First-principles data

Q: What does PBEsol on HSE06 geometries give for a vacant gallium site next to selenium on the arsenic site in cubic gallium arsenide (charge 0, spin 1, about Cs symmetry, nucleus: As with 3 Ga at 2.44 to 2.46 Å, with the most spin, mean of 2 alike) (remark: the ground state is unsure; the isotropic part lacks core polarization; in a test radical the isotropic part was over 25% off the all-electron value)?
A: The ⁷⁵As isotropic hfcc is 126 MHz and the axial hyperfine interaction parameter b for ⁷⁵As (where A∥ = a + 2b) is 46.8 MHz.